Computed values

When W diffusion along the coincidence interface of Cu(111) with β-Si3N4(0001) (matched at 9:1 surface cells, rotated by 0°, Si3N4 strained by -0.3% and -0.3%) is calculated with DFT-PBEsol (remark: the same calculation in r2SCAN missed its lab check; an idealized interface), the migration barrier of the pair of substitutional W and a vacancy on Cu sites (along [-101]) is 1.43 eV and the migration barrier of the pair of substitutional W and a vacancy on Cu sites (along [1-21]) is 1.43 eV.
When the reaction Rh(hfac)(CO)2* + H* → Rh(CO)2* + Hhfac* on Rh(111) (Hhfac: hexafluoroacetylacetone (enol), hfac: hexafluoroacetylacetonate) is calculated with harmonic transition-state theory on optB88-vdW//rev-vdW-DF2 (remark: the same calculation in rev-vdW-DF2 missed its lab check on barriers; a ligand is bound by another atom than usual; the saddle is only one stage's, and another may be higher; DFT didn't follow the whole path), the log10 of the backward rate constant in s⁻¹ (300 °C, per site at unit coverages) is 6.1.
When the close-packed B-type step (triangular microfacet) on the (111) surface of nickel in Fm-3m (obtained from the unreconstructed stepped (553) surface with single-layer steps and 9.2 Å terraces) is calculated with RPBE on rescaled PBEsol geometries (remark: the same calculation in r2SCAN+rVV10 missed its lab check), the step formation energy per period is 331 meV and the step formation energy per length is 131.9 meV/Å.
When atomic N adsorbed on GaN(10-10), with one NH2 on each top Ga and one H on each top N (coverage 1.01 per nm²) is calculated with rev-vdW-DF2//r²SCAN+rVV10 (remark: not checked against measurements; at best metastable, as a reacted form is lower in r2SCAN+rVV10), the adsorption energy (negative if bound) is -1.61 eV and the adsorption energy (against half a free N2 molecule) is 3.55 eV.
We ran CCSD(T) with a fixed core hole on r²SCAN+rVV10 geometries on a C atom (bonded to 2 H, O and C; one of 2 alike) of gaseous ethylene glycol (gas phase, single molecule) and found that its core-level C 1s binding-energy shift (relative to C bonded to 4 H in gaseous CH4) is 1.43 eV.
We ran DFT (r2SCAN) on the Zn$_{\mathrm{In}}$–Zr$_{\mathrm{In}}$ complex in c-diindium trioxide (charge 0, on the In site with 6 O at 2.18 Å and the In site with 6 O at 2.13 to 2.23 Å, atom: Zr with 6 O at 2.04 to 2.21 Å, part of the defect) and found that its Bader charge of Zr (ground state) is 2.64 e.
When Fe on Zr's site in monoclinic ZrO2 in P21/c (net spin 4 μB at charge 0 and 5 μB at charge -1) is calculated with DD-r²SCAN (remark: the spin is unsure), the transition level above valence band (0/-1) is 0.99 eV and the transition level below conduction band (0/-1) is 5.02 eV.
We ran harmonic transition-state theory on r²SCAN+rVV10//rev-vdW-DF2 on the reaction Al(CH3)2Cl* → Al(CH3)Cl* + CH3* on Al-terminated γ-TiAl(110) precovered with 3.7 CH3CH(CH3)O per nm² (periodic surface cell of 1.37 square nanometres) (remark: the same calculation in rev-vdW-DF2 missed its lab check on clean surfaces' barriers; an adsorbed state may be short-lived; the layer rearranges into a higher form than its reference, and a lower one may exist; the search may have missed a lower arrangement of the layer; no saddle, as the path falls straight to the products; the slab's lower magnetic state isn't used; may be too fast, as any rise to the separated fragments isn't counted) and found that its log10 of the forward rate constant in s⁻¹ (200 °C) is 9.3, its log10 of the forward rate constant in s⁻¹ (300 °C) is 9.4 and its log10 of the forward rate constant in s⁻¹ (400 °C) is 9.4.
We ran rev-vdW-DF2 on SiCl$_{4}$ adsorbed on the Ru/Si-terminated (110) facet of RuSi with CsCl-type structure at an O precoverage of 12.3 per nm² (periodic surface cell of 0.97 square nanometres) (remark: the surface itself rearranges; the layer rearranges into a lower form than its reference; an adsorbed state may be short-lived; the layer has a lower arrangement that the search missed; the search may have missed a lower arrangement of the layer; may include a further rebuilding of the surface) and found that its net Bader charge on the adsorbate is 0.01 e, its work function change on adsorption is -0.05 eV and its highest harmonic wavenumber of the adsorbate is 592 cm-1.
When C on S's site in 2H-WS2 in P63/mmc (2H polytype, at the measured lattice, charge -2, C3v symmetry, local vibrational mode: the 2nd highest of 3) is calculated with RPBE, the harmonic wavenumber is 603 cm-1.
When the etch step *OH + *OH → *O + H2O(g) (H2O forming from OH and a neighbouring OH; once the site has reacted with 2 HCl) on clean (1-102) face of α-phase Al$_{2}$O$_{3}$ (lateral cell size: 1.22 nm²) is calculated with RPBE//r²SCAN+rVV10 (remark: not checked against measurements; a better way to the gas may need less; the initial surface may have a lower form), the overall barrier (largest rise from any state to a later one, desorption included) is 2.76 eV.
When an ordinary near-interfacial Si-Si bond in atomistic model 2 of SiO$_{2}$ on a Si(001) substrate (1.9 Å into the Si from interface 1, total charge +1, reaction: Si-H-Si → Si-Si + H on a nearby anion) is calculated with r²SCAN + transition-state theory with a kT/h prefactor (remark: one path at one site in one model; not checked against measurements), the log10 of the zero-point-corrected forward rate per second (at 125 °C) is -4.7 and the log10 of the zero-point-corrected forward rate per second (at 400 °C) is 2.8.